Computed values

CsCl-type IrAl(110) exposed to 4.0 chlorine atoms per nm², deposited randomly, post-deposition annealed (sample-averaged (N = 2), 101 Å² surface area per cell) was studied in r2SCAN, where its average interfacial Al-Cl bond length (added atoms to substrate) equals 2.46 Å and its average interfacial Ir-Cl bond length (added atoms to substrate) equals 2.50 Å.